Within r²SCAN+rVV10, WS2 in P6_3/mmc, No. 194 (2H phase, sheared along [-12-10] on (10-10), remaining stresses zero) is found to have a shear modulus G at small strain of 99 GPa.
Within r2SCAN, TiSi2 in P6_222, No. 180 (C40-type structure, fully relaxed shear deformation in the (0001)[-12-10] system) is found to have a shear modulus G at small strain of 101 GPa.
BAs in F-43m, No. 216 (under (001)[100] shear, all other stress components relaxed) was studied in r2SCAN, where its shear modulus G at small strain equals 157 GPa.